## 4H-SiC, pair made of C-site B and a C interstitial, 4H polytype, charge 0, spin 1/2, on the quasi-cubic site of C, about Cs symmetry, nucleus: C with 1 B at 1.39 Å and 2 Si at 1.77 Å, with the most spin
HSE06 results
remark: this charge is never the stable one
¹³C Fermi contact term a: 62.2 MHz
¹³C anisotropic hyperfine parameter b (A∥ = a + 2b): 44.9 MHz
∫(ρ↑ − ρ↓) dV over the atom's Voronoi cell: 0.463 electrons
l = 0 projected spin population in the atom's PAW sphere: 0.017 electrons
Np↑ − Np↓ in the atom's PAW sphere: 0.249 electrons